Calculated properties

compound; space group; system; measured; functional; remark; result
K2ClBr; #166; +3% strain applied along the [11-20] axis; -; DFT (PBE); -; volume 35.0 Å³ per atom
TiSi; Cmmm; -1.5% biaxial strain in the (001) plane; unstrained TiSi (FeB type, Pnma): density 4.34 g/cm³; DFT-LDA; -; "cell length a 3.533 Å; b-axis lattice constant 4.026 Å; c-axis length 3.815 Å; density ρ 4.648 g cm⁻³; mean nearest-neighbour distance 2.600 Å; shortest bond length from Si to its first coordination sphere 2.600 Å"
NaCl-type thallium(I) iodide; -; -; -; DFT (PBE); doubtful; "arithmetic mean of the Voigt and Reuss shear moduli 6.06 GPa; E_VRH 15.92 GPa; c11 33.52 GPa; c12 4.67 GPa; c44 3.08 GPa; VRH Poisson's ratio 0.314"
Ru4Ge3Si; #146; -; -; HSE06@PBE; doubtful: the step to a band edge, which was taken from another method's bands, may not hold here; calculated min. direct gap 0.355 eV
hafnium niobium molybdenum nitride Hf3Nb2Mo3N8; #6; -; -; DFT (PBEsol); -; ΔHf -1.11 eV/atom
SiO2; P6222; -; -; WC; doubtful: it includes the strain energy of another functional's geometry; total energy with respect to the P212121 structure 13.07 meV/atom
indium gallium aluminum antimonide In2GaAlSb4; #25; biaxially strained by +1% in the (001) plane; -; DFT (PBEsol); -; volume 32.0 Å³ per atom
W3MoS4Se4; #6; +1.5% strain applied along the [010] axis; -; DFT-LDA; -; direction-averaged hole mass mh (harmonic mean) 0.756 m0
tantalum niobium oxide TaNbO5; #1; ordered, space group P1, 33% unlike pairs; -; HSE06@PBE; doubtful: the cell may not be fully relaxed; calculated band gap 3.70 eV
CaMg2Sb2; P-3m1; -1.5% biaxial strain in the (0001) plane; -; DFT (PBEsol); -; static dielectric constant ε0 16.4
Ga4C; P-43m; at 4 GPa; -; SCAN; -; average DOS within approximately ±0.2 eV of the Fermi level 0.296 states/eV per atom
barium zirconium titanium oxide Ba2ZrTiO6; #123; input geometry: Pmm2, No. 25; -; DFT (PBE); -; volume 14.1 Å³ per atom
anti-Ruddlesden–Popper Ba4As2O; I4/mmm; -; -; DFT (PBEsol); -; direction-averaged hole mass mh (harmonic mean) 0.249 m0
MgCd2ZnSe4; P3m1; -; -; SevenNet-0+D3(BJ) (machine-learned potential); -; "c44 10.94 GPa; VRH Poisson's ratio 0.383; vL (polycrystal) 3.677 km/s; transverse elastic wave velocity in the polycrystal 1.600 km/s; elastic Debye temperature θD 180.6 K"
ZnTe; F-43m; +3.6% biaxial strain in the (001) plane, other dimensions held; unstrained ZnTe (zincblende, F-43m): hole mass 0.68 m_e (300 K); PBEsol+D3; -; direction-averaged hole mass mh (harmonic mean) 0.122 m0
indium gallium aluminum nitride In2Ga3AlN6; #156; -; -; PBE+D3; -; calculated band gap 0.50 eV